According to CCSD(T)//ωB97X-D3(BJ), the gas-phase dissociation WH2F → WH2 + F (remark: not checked against measurements) has a BDE at 0 K of 5.79 eV.
At the PBE0-D3(BJ)//ωB97X-D3(BJ) level, the reaction AlHI<sub>2</sub>(g) → AlI<sub>2</sub>(g) + H(g) (remark: not checked against measurements) shows a BDE at 0 K of 3.18 eV.
At the B2GP-PLYP-D3(BJ)//ωB97X-D3(BJ) level, the reaction PdF<sub>3</sub>(g) → PdF<sub>2</sub>(g) + F(g) (remark: not checked against measurements; a ground state's spin is unsure) shows a BDE at 0 K of 1.85 eV.
At the B2GP-PLYP-D3(BJ)//ωB97X-D3(BJ) level, the gas-phase dissociation WCpH2 → WH2 + Cp (remark: not checked against measurements; a ground state's spin is unsure) shows a BDE at 0 K of 4.48 eV.
At the ωB97M-V//ωB97X-D3(BJ) level, SiF<sub>3</sub>(OCH<sub>2</sub>CF<sub>3</sub>)(g) dissociating to SiF<sub>3</sub>(g) and OCH<sub>2</sub>CF<sub>3</sub>(g) (remark: not checked against measurements) shows a BDE at 0 K of 5.40 eV.
At the r2SCAN-D4//ωB97X-D3(BJ) level, the gas-phase dissociation W(OMe)4 → W(OMe)3 + OCH3 (remark: not checked against measurements) shows a BDE at 0 K of 4.14 eV.
According to r2SCAN-D4//ωB97X-D3(BJ), Ir(O<sub>2</sub>CH)<sub>3</sub>(g) dissociating to Ir(O<sub>2</sub>CH)<sub>2</sub>(g) and O<sub>2</sub>CH(g) (remark: not checked against measurements) has a BDE at 0 K of 3.29 eV.
According to PBE0-D3(BJ)//ωB97X-D3(BJ), the gas-phase dissociation ZrF4(OMe2) → ZrF3(OMe2) + F (remark: not checked against measurements) has a BDE at 0 K of 6.61 eV.
At the ωB97M-V//ωB97X-D3(BJ) level, the gas-phase dissociation SiMeF → SiF + CH3 (remark: not checked against measurements) shows a BDE at 0 K of 3.28 eV.
At the PBE0-D3(BJ)//ωB97X-D3(BJ) level, the gas-phase dissociation SnH(OMe)3 → SnH(OMe)2 + OCH3 (remark: not checked against measurements) shows a BDE at 0 K of 3.02 eV.
According to r2SCAN-D4//ωB97X-D3(BJ), the gas-phase dissociation GaH2(OMe) → GaH2 + OCH3 (remark: not checked against measurements) has a BDE at 0 K of 3.79 eV.
At the CCSD(T)//ωB97X-D3(BJ) level, the reaction CF<sub>3</sub>NO(g) → CF<sub>3</sub>N(g) + O(g) (parent molecule: trifluoronitrosomethane) (remark: not checked against measurements) shows a BDE at 0 K of 5.01 eV.
According to CCSD(T)//ωB97X-D3(BJ), the gas-phase dissociation CH3C≡CH → C2H + CH3 (parent molecule: propyne) (remark: not checked against measurements) has a BDE at 0 K of 5.38 eV.
According to ωB97M-V//ωB97X-D3(BJ), the gas-phase dissociation TaO2Cl → TaOCl + O (remark: not checked against measurements; a ground state's spin is unsure; spin-contaminated; lacks the spin-orbit correction) has a BDE at 0 K of 6.86 eV.
At the r2SCAN-D4//ωB97X-D3(BJ) level, the Os–H bond in gas-phase OsH (remark: not checked against measurements) shows a BDE at 0 K of 2.77 eV.
According to B2GP-PLYP-D3(BJ)//ωB97X-D3(BJ), the gas-phase dissociation Rh(allyl)3 → Rh(allyl)2 + allyl (remark: not checked against measurements) has a BDE at 0 K of 2.47 eV.